1. otherwise clean Si(001)-2×1, band of the Si-Cl stretch of Cl bonded to Si (mixed with the motion of the slab's own bonds; one mode per cell) at the reacting site before the step Cl* + H* → HCl(g) (at the two atoms of one dimer (Si-Cl and Ge-H)), 2.4 nm² cell: r2SCAN+rVV10 (remark: not checked against measurements; this method's intensities are noisy on Si and Ge, and weak ones by twofold or more) IR intensity per cell with the field normal to the surface 24 km/mol